Computed values

Formula, Case, Functional, Remark, Result
"SiF4 on the Si-precovered (7.3 atoms nm⁻²), Si-terminated tetragonal MoSi2(112) surface", cell cross-section 1.24 nm^2, r2SCAN+rVV10//rev-vdW-DF2, the same calculation in rev-vdW-DF2 missed its lab check on clean surfaces; the search may have missed a lower arrangement of the layer, adsorption energy E_ads (negative = bound) -0.31 eV; adsorption energy penalty vs. the clean surface (positive = weaker binding) -0.05 eV
"adsorbed TaCl5 on the hydroxylated (-111) surface of monoclinic HfO2, with 2.3 terminal and 2.3 bridging OH groups per nm²", molecularly adsorbed at 0.76 per nm², ωB97M-V//r2SCAN+rVV10, not checked against measurements; a bond of the surface opens, adsorption energy (negative if bound) -3.19 eV
W(NtBu)2(NMe2)2 adsorbed on β-Si3N4(0001) with 6.0 F and 6.0 NH per nm², molecularly adsorbed at 0.67 per nm², r2SCAN+rVV10, not checked against measurements, adsorption energy (negative if bound) -0.77 eV
"HCOOH adsorbed on bare CoSi2(111), ending in a Si-Co-Si trilayer", "coverage 0.91 per nm², intact", r2SCAN+rVV10, "not checked against measurements; at best metastable, as a reacted form is lower in r2SCAN+rVV10", adsorption energy (negative if bound) -0.87 eV